We ran PBEsol on Pd3Cu (Pm-3m) and found that its bulk elastic modulus is 196 GPa. We ran MACE-MPA-0 (machine-learned potential) on ordered Ta0.5Nb0.5W3 (No. 123) and found that its mean atomic volume is 16.5 Å³ per atom. We ran PBEsol on CdCuSb (F-43m) and found that its calculated bandgap is 0.00 eV. When AlAu2Cd (No. 8) is calculated with PET-OMAD-S (machine-learned potential), the lowest optical-branch frequency at the BZ center (negative for an imaginary mode) is 60.18 cm-1. When ordered In0.5Al0.5Se (No. 12) (on the lattice of InAlS2) is calculated with HSE06, the calculated bandgap is 0.00 eV. We ran MGGAC on CaAl2SnO6 (R3) (remark: doubtful) and found that its harmonic mean of the directional hole effective masses is 2.615 mₑ. When MoTaNbAl9 (Fmm2) is calculated with MACE-MPA-0 (machine-learned potential) (remark: without LO-TO splitting), the ω_max(Γ) is 370 cm-1. When In6BiSb2Te2Se (C2/m) is calculated with PBEsol (remark: doubtful: the cell and its end members may not have kept one structure), the ΔH_mix relative to In6Sb3Te2Se (C2/m) and In6Bi3Te2Se (C2/m) is -0.486 meV per atom. We ran r2SCAN on InHf2C (No. 166) and found that its enthalpy of formation is -0.82 eV/atom. When Cu2LuLaO2Se2 (No. 99) is calculated with PBEsol+U, the mean atomic volume is 16.7 Å³ per atom. When Sn3AgAu4 (No. 25) (-2% uniaxial strain along [001]) is calculated with HSE06, the mean atomic volume is 22.1 Å³ per atom. When In7PAs6 (R3m) (at 8 GPa) is calculated with r²SCAN+D3(BJ)-ATM, the mean atomic volume is 25.0 Å³ per atom. When Ru4NbWTi2 (No. 123) is calculated with HSEsol+SOC, the calculated bandgap is 0.00 eV. We ran SevenNet-0 (machine-learned potential) on ordered Sn0.25Si0.75 (No. 8) (+1.5% biaxial strain in the (001) plane) and found that its E_strained − E_unstrained is 3.579 meV per atom and its mean in-plane stress σ∥ (positive = tensile) is 1.608 GPa. We ran vdW-DF2 on OsRbF6 (No. 166) (remark: without LO-TO splitting) and found that its ω_max(Γ) is 620 cm-1. We ran PBEsol on Ga3RuCaLi (No. 160) (-1.5% biaxial strain in the (0001) plane) and found that its lowest optical-branch frequency at the BZ center (negative for an imaginary mode) is 107.1 cm-1.